First-principles data

Compound, System, Method, Remark, Result
amorphous InGaZnO_x (In/Ga/Zn molar ratio 1/3/6), "O atom (bonded to 2 Ga and 1 Zn; 3.47 Å from the defect) at interstitial H (charge -1; as a hydroxyl; nearest metals Zn at 2.5 Å, Zn at 2.6 Å, Zn at 2.7 Å, Ga at 2.8 Å and Ga at 2.8 Å)", HSE06 on r2SCAN geometries, "such values missed their lab check; a learned potential made the glass; metals trap two of the electrons, and in HSE06 such forms are almost never as stable as charge +1", C_Q (e²qQ/h) of ¹⁷O 4.60 MHz
(110) facet of ZnF2, "ligand transfer F* + HBr → Br* + HF, which hands Br to a top Zn atom (originally bonded to 5 F), 1.65 nm² surface cell", RPBE//r2SCAN+rVV10, not checked against measurements, "reaction energy at infinite separation of both reactants and products -0.07 eV; energy change from the separated reactants to the products as adsorbed, desorption not included -0.32 eV; product desorption energy 0.25 eV; energy of reaction from isolated reactants to desorbed products, with the surface in its most stable structure found -0.20 eV"